Computed values

1. Cu2Mg2Ca3P4 in No. 164: r2SCAN unit-cell edge length a 4.105 Å, lattice parameter c 14.84 Å